With r2SCAN+rVV10, we obtain for At4CoCs2 (space group P21/m) a nearest neighbours (Co–At) of 2.66 Å and a nearest neighbours (Cs–At) of 3.83 Å.
With r2SCAN+rVV10, we obtain for Li2PbOsCl8 (space group P-1) a sizes of spin moments (with spin-orbit coupling, Os) of 1.06 μB.